First-principles data

NiSi(010) (clean surface, Pnma indexing, b = shortest axis), C atom (bonded to 2 O and C, and to Si of the surface) of intact adsorbed EtCOOH, coverage 0.89 per nm² | r²SCAN ΔSCF on r²SCAN+rVV10 geometries (remark: not checked against measurements; the thin slab distorts; the surface is metastable, as it has a lower form; at best metastable, as a reacted form is lower; a bond of the surface opens) | ΔBE (C 1s, adsorbate-free surface WF added) vs. C bonded to 2 O and C in EtCOOH gas: -3.56 eV | initial-state part of the C 1s shift (relative to C bonded to 2 O and C in gaseous EtCOOH, after adding the adsorbate-free surface's work function): 0.07 eV | final-state (screening) part of the C 1s shift (relative to C bonded to 2 O and C in gaseous EtCOOH, after adding the adsorbate-free surface's work function): -3.63 eV
a-InGaZnO4 (cooling rate 3 K/ps), O atom (bonded to 2 In and 2 Ga at 1.91 to 2.22 Å), defect-free, quenched sample 3 | r²SCAN with semicore states (remark: such values missed their lab check; a learned potential made the glass; the sign means little, as η is near 1) | electric quadrupole coupling constant C_Q of the O-17 nucleus: -3.01 MHz
self-trapped holes (a peroxide at charge +2) in amorphous In-Ga oxide (In:Ga = 3:1), on atoms within a few Å of an O site at the top of the valence band, originally bonded to Ga at 2.03 Å, In at 2.08 Å, In at 2.08 Å | HISS (remark: a learned potential made the glass; not checked against measurements, and a related check on crystals missed; a single hole may be bound too weakly; one site in one model) | double donor level (+/2+) below Ec: 1.22 eV | donor ionization energy (0/+): 1.93 eV | double donor level (+/2+) above Ev: 1.96 eV | donor level (0/+) above Ev: 1.26 eV
ZnMe2 adsorbed on Si(111), with one H on each top Si atom, coverage 0.87 per nm², intact | r²SCAN+rVV10 | shortest non-bonded adsorbate Zn to surface H distance: 2.40 Å
amorphous Al2O3 surface with OH at an areal density of 7.2 nm⁻², surface O atom (bonded to H and Al, and to S of the adsorbate; 0.5 Å below the adsorbate-free surface's top heavy atom) beside adsorbed atomic S, coverage 0.90 per nm² | PBEsol ΔSCF on r²SCAN+rVV10 geometries (remark: its lab check passed, but had no case like this; one small patch, and a learned potential made the glass; the surface is metastable, as it has a lower form; at best metastable, as a reacted form is lower) | O 1s core ionization energy (relative to the vacuum level of the surface with no adsorbate, calibrated using one experimental peak): 538.76 eV | binding energy offset of the oxygen 1s photoemission peak from the substrate's own peak: 2.72 eV
amorphous oxide with a metal composition of In:Ga:Zn = 10:1:1, O atom (neighbours In at 2.11 Å (which has 6 O), In at 2.12 Å (6 O), In at 2.14 Å (5 O), In at 2.32 Å (6 O); 3.54 Å from the defect) at an O vacancy (charge +2; the missing O was bonded to 3 In; nearest metals In at 1.9 Å, In at 2.2 Å, In at 2.6 Å, In at 3.5 Å and In at 3.7 Å), 1 eV broadening, energy scale calibrated to ZnO's measured peak | LAK with a full core hole on r²SCAN geometries (remark: not checked against measurements; a learned potential made the glass; the structure isn't a minimum in HSE06; includes a lasting rearrangement of the glass) | O K-edge absorption cross section at the 1st of 2 peaks: 1.18 Mb | O K-edge XANES peak height (absolute cross section, 2nd of 2 peaks): 0.89 Mb
gas-phase dissociation SiH2F(NsBu2) → SiHF(NsBu2) + H | r²SCAN-D4//ωB97X-D3(BJ) (remark: not checked against measurements) | energy required to break the bond at T = 0 K: 3.81 eV
CCHCC(C)O(a) → CCHC(a) + CCO(a) on the iridium (211) surface | rev-vdW-DF2 (remark: this method missed its lab check) | activation energy from the adsorbed reactant: 0.91 eV
Si0.5Ge0.5(100), with OH on each dimer's Si and H on its Ge, on alternate sides of the row, etch step (*Ge)(*GeH)(*Si)Si(OH) + HF(g) + HF(g) → (*Ge)(*GeH)SiF(OH) + *SiH + HF(g) (HF breaking the Si-Si back bond, with a second HF as the proton's relay), at the Si that starts bonded to O at 1.66, Si at 2.36, Ge at 2.40 and Ge at 2.47 Å, whose 2.36 Å bond breaks, 1.22 nm² cell | HSE06-D3(BJ)//r²SCAN+rVV10 with a ωB97M-V cluster correction (remark: r2SCAN+rVV10 missed its lab check on barriers; one random arrangement of the alloy) | energy barrier from the adsorbed reactants to the transition state: 1.75 eV | saddle-point energy relative to the separated-reactant asymptote: 0.43 eV | backward activation energy Ea,b (adsorbed products as reference): 1.84 eV
the gas-phase dissociative electron attachment e⁻ + RuMeCl3 → RuCl3⁻ + CH3 | ωB97M-V//ωB97X-D3(BJ) (remark: not checked against measurements; a ground state's spin is unsure) | Eth (thermochemical, 0 K): -1.82 eV
cyclo[C(CH(CH3)2)CH(O)CHC(CH2)CHCH](ads) → cyclo[C(C(CH3)2)CH(O)CHC(CH2)CHCH](ads) + H(ads) on Ru(0001) | rev-vdW-DF2 | TS C···H distance (bond cleavage): 1.72 Å | abs(ν_imag) at the TS, rigid slab: 876 1/cm | Q_ads^TS (Bader, net): -1.00 e | zero-point energy contribution to the forward activation barrier: -0.15 eV
single silicon adatom on the silicon-terminated (211) face of CuAl2-structured Ta2Si, ideal cut | RPBE (remark: the same calculation in r2SCAN missed its lab check on pure metals' adatoms; another, rearranged cut of this plane is lower; this ideal face wouldn't be stable in equilibrium) | migration barrier along [-111]: 1.19 eV | migration energy barrier transverse to [-111]: 1.87 eV
OsAl [Pm-3m], Al vacancy | DFT (r2SCAN) (remark: this method missed its lab check on diffusion in compounds; its lowest form is Os vacancy plus Os on Al's site; uses lower magnetic states in which it wasn't relaxed) | activation energy for migration: 3.15 eV | Ea of diffusion including the defect formation energy, stoichiometric compound at 300 °C: 5.32 eV | saddle-point energy relative to the unreconstructed defect: 1.81 eV
amorphous In-Ga-Zn oxide (In:Ga:Zn = 2:2:1), O atom (bonded to 3 In and 1 Ga; to 1 In, 1 Ga and 1 Zn without the defect; 2.49 Å from the defect) at interstitial H (charge -1; as H on metal; nearest metals Ga at 1.8 Å, Zn at 1.9 Å, In at 2.0 Å, Ga at 3.3 Å and Zn at 3.7 Å) | DFT (r2SCAN) (remark: not checked against measurements; a learned potential made the glass; usually not the lowest form at this charge; without the cell's charged background, about 0.2 eV higher per unit of positive charge; with the core hole its sign may differ) | initial-state contribution to the O 1s binding energy shift from the average over O atoms in the defect-free film: -0.27 eV | O 1s binding energy shift without final-state effects, relative to the same atom in the absence of the defect: -0.33 eV
isolated TiO2(001) slab of 6 cation layers cleaved from bulk anatase (I41/amd), 2×2 cell, with 3 NH3 taken up on each face per 57 Å² cell | one-shot HSE06 on r²SCAN+rVV10 orbitals and geometries (remark: not checked against measurements) | E_surf (mean of both faces, relative to the crystal and free NH3 at 0 K): 0.47 J m⁻² | ΔE_ads per NH3 vs. the bare slab (exothermic if negative): -0.734 eV
amorphous oxide with a metal composition of In:Ga:Zn = 3:1:2, O atom (bonded to 3 In and 1 Zn at 1.95 to 2.29 Å), defect-free, quenched sample 7 | DFT (r2SCAN) (remark: such values missed their lab check; a learned potential made the glass) | electric quadrupole coupling constant C_Q of the O-17 nucleus: -1.94 MHz | EFG asymmetry parameter η: 0.49
Ga in place of one Cu atom 3.5 Å below the Al-terminated θ-CuAl2(001) surface | r²SCAN+rVV10 on rescaled rev-vdW-DF2 geometries (remark: the same calculation in rev-vdW-DF2 missed its lab check on pure metals) | E_subst for Ga replacing Cu, with μ(Ga) = E(GaH3, gas) − (3/2)E(H2, gas) and μ(Cu) = E(solid Cu) per atom: -0.63 eV
amorphous SiO2 with 4.1 OH per nm², reaction [CHO2]* + Ru(tmm)(CO)3 → [CHO2]Ru(tmm)(CO)2* + CO (Ru(tmm)(CO)3 = tricarbonyl(trimethylenemethane)ruthenium) at a full inhibitor layer of HCOOH (bound by HCOOH + OH* → CHO2* + H2O; 4.1 per nm²), less one molecule per cell,, 1.45 nm² cell, gas at 10 Pa | transition-state theory on ωB97M-V//r²SCAN+rVV10 (remark: not checked against measurements; an unconfirmed saddle; one patch of a glass that a learned potential made; the slab has a lower form; with estimated vibrations) | Arrhenius parameter Ea for the rate constant from the adsorbed state at 250 °C: 1.59 eV | log k (base 10, k in s⁻¹) for the surface reaction from the adsorbed state at 250 °C: -3.4 | log10 kr (reverse reaction, kr in s⁻¹) at 250 °C: 6.8 | log10 of the fraction of impinging molecules that react at 250 °C: -16.0
W [Im-3m], Nb on W's site at the coherent twin boundary on (112) | RPBE on r²SCAN geometries (remark: not checked against measurements) | E_seg at the site nearest the fault plane, negative for binding: 0.023 eV
one Ta atom on free-standing monolayer 1H-WSe2 with one W vacancy, where it lands from below | r²SCAN+rVV10 | Bader charge of Ta: 1.64 e | shortest Ta–Se distance d_min: 2.56 Å | shortest Ta–W distance d_min: 3.29 Å
fragmentation of a free FeO molecule into Fe⁺ + O⁻ by inelastic electron scattering | PBE0-D3(BJ)//ωB97X-D3(BJ) (remark: not checked against measurements; the double hybrid and the other functionals disagree; a ground state's spin is unsure) | Eth (thermochemical, 0 K): 10.43 eV
initially bare InP(110), after adsorbing 0.7 HF per nm², 1.47 nm² cell | r²SCAN+rVV10 | average Bader charge on added H atoms coordinated to 1 P: -0.48 e | average H–P distance for added H with 1 bonded P neighbours: 1.416 Å
gaseous RuCl2(CO)2, name: dicarbonyldichlororuthenium | ωB97M-V//ωB97X-D3(BJ) | Cl 3p component of the MO emptied upon vertical ionization: 52 % | Ru 4d component of the MO emptied upon vertical ionization: 42 % | r_rms of the orbital vacated on vertical ionisation: 2.0 Å
near-interface regular oxygen atom, a-HfO2 on a-InGaZnO4, 0.0 Å into the amorphous HfO2 from interface 1, total charge +1, reaction: O-H → H on another O, sought towards the channel's middle | DFT (r2SCAN) (remark: one path at one site in one model; may include a change elsewhere in the stack; only H's modes are counted; not checked against measurements) | zero-point energy correction to the forward activation energy, with hydrogen: -0.146 eV | zero-point correction to the forward migration or reaction barrier for ²H: -0.103 eV | zero-point energy correction to the reverse barrier for hydrogen: -0.146 eV | ΔZPE of the reverse barrier with deuterium: -0.103 eV | ZPE correction to ΔE_rxn with ordinary hydrogen (protium): 0.000 eV | ΔZPE of reaction for D: 0.000 eV
non-crystalline Ga-Zn oxide of metal composition Ga:Zn = 1:5, Zn atom (bonded to 4 O at 1.96 to 2.17 Å), defect-free, quenched sample 1 | LAK on r²SCAN geometries (remark: such values missed their lab check; a learned potential made the glass; the sign means little, as η is near 1) | ⁶⁷Zn quadrupolar coupling constant C_Q: -15.0 MHz
Zr2Sb [I4/mmm], r2SCAN structure | DFT (r2SCAN) | specific Sharvin conductance, (001) plane: 0.271 ×10¹⁵ S/m² | specific Sharvin conductance, (100) plane: 0.511 ×10¹⁵ S/m² | specific Sharvin conductance, (110) plane: 0.461 ×10¹⁵ S/m² | specific Sharvin conductance, (101) plane: 0.502 ×10¹⁵ S/m² | specific Sharvin conductance, (111) plane: 0.459 ×10¹⁵ S/m²
amorphous oxide with a metal composition of In:Ga:Zn = 1:2:1, Ga atom (neighbours O at 1.80, 1.86 and 1.88 Å; H at 1.61 Å; nearest metal In at 3.02 Å; 1.61 Å from the defect) at an O vacancy holding one H (charge 0; as H on metal; the missing O was bonded to 1 In and 2 Ga; nearest metals Ga at 1.9 Å, In at 2.6 Å, Ga at 2.7 Å, In at 3.0 Å and In at 3.6 Å) | HSE06 on r²SCAN geometries (remark: not checked against measurements; a learned potential made the glass; this method's Ga and In couplings were 30 to 70% too small in two measured radicals; the isotropic part lacks core polarization; this form is never the stable one in HSE06) | isotropic component of the ⁶⁹Ga hyperfine coupling tensor: 227 MHz | gallium-69 principal hyperfine value of least magnitude: 217 MHz | principal ⁶⁹Ga HFCC (middle in magnitude): 217 MHz | largest-magnitude principal value of the ⁶⁹Ga hyperfine tensor: 246 MHz
the gas-phase dissociative electron attachment e⁻ + (CH2SiH3)2 → SiH3CHCH2SiH3⁻ + H, parent molecule: 1,4-disilabutane | ωB97M-V//ωB97X-D3(BJ) (remark: not checked against measurements) | Eth (thermochemical, 0 K): 2.97 eV
gas-phase dissociative ionization e⁻ + SnCl3(SMe) → SnCl3 + SMe⁺ + 2 e⁻ | PBE0-D3(BJ)//ωB97X-D3(BJ) (remark: not checked against measurements) | Eth (thermochemical, 0 K): 11.78 eV
[Ta(C6H4O2)(OH)3(H2O)] in water, distorted octahedral, singlet, ligand bound by 2 phenolic O; ligand, in any protonation state: catecholate | B3LYP-D4/C-PCM with no outer waters | shortest bond length from Ta to the ligand's phenolic O: 2.015 Å | longest bond length from Ta to the ligand's phenolic O: 2.041 Å | minimum Ta–OH bond distance: 1.927 Å | longest Ta–O(hydroxo) distance: 1.933 Å | length of the Ta–O(aqua) bond: 2.303 Å
loss of one H atom from adsorbed CH3CH2CH2C to the surface, forming CH3CH2CHC* and H*, on Al-terminated RuAl(100) | optB88-vdW//rev-vdW-DF2 (remark: the same calculation in rev-vdW-DF2 missed its lab check) | activation energy from the adsorbed reactant: 0.54 eV
gas-phase reaction HN(CH3)2 → CH3NCH2 + H2 | r²SCAN-D4//PBE0-D3(BJ) (remark: not checked against measurements) | enthalpy change for the reaction at 298 K: 101.9 kJ/mol